Calculated properties

Crystal	Symmetry	Theory	Result
NaBa2CuO4	P4/mmm, no. 123	DFT (r2SCAN)	minimum Cu–O interatomic distance 1.87 angstrom; minimum Na–O interatomic distance 2.28 angstrom; minimum Ba–O interatomic distance 2.79 angstrom
Sr2Ag3GaAl4	P-4m2, no. 115	DFT (r2SCAN)	minimum Ag–Al interatomic distance 2.63 angstrom; minimum Ga–Al interatomic distance 2.65 angstrom; minimum Sr–Al interatomic distance 3.39 angstrom